First-principles data

| compound | space group | method | remark | energy of mixing from Mg2C3 and Mg2B3 in the C2/m structure [meV/atom] |
|---|---|---|---|---|
| B2 C1 Mg2 | C2/m, no. 12 | MS1 | doubtful: the cell and its end members may not have kept one structure | -105.4 |